{"compound": "MoNi4P", "space_group": "P4/nmm", "method": "r2SCAN", "volume [Å3/atom]": 11.7}
{"compound": "LaRhSe", "space_group": "P213", "method": "r²SCAN+rVV10", "volume [Å3/atom]": 22.7}
{"compound": "Zn3InGaN4", "space_group": "C2", "method": "r2SCAN", "volume [Å3/atom]": 15.1}
{"compound": "NiHf2GeTe5", "space_group": "Pm", "method": "r²SCAN+rVV10", "volume [Å3/atom]": 28.0}